First-principles data

Task: estimate the DD-PBE0 on HSE06 geometries result for a complex of a Sn substitutional and an interstitial C atom ($\mathrm{Sn_{Si}}$–$\mathrm{C_{i}}$) in diamond cubic silicon (charge -1, spin 1/2, about Cs symmetry, nucleus: Si with 3 Si at 2.34 to 2.37 Å and 1 Sn at 2.63 Å, 5.78 Å from the atom with the most spin) (remark: probably depends on the cell's size; the isotropic part lacks core polarization).
Answer: isotropic ²⁹Si hyperfine coupling a -82.8 MHz and axial ²⁹Si hyperfine coupling b (A∥ = a + 2b) -5.69 MHz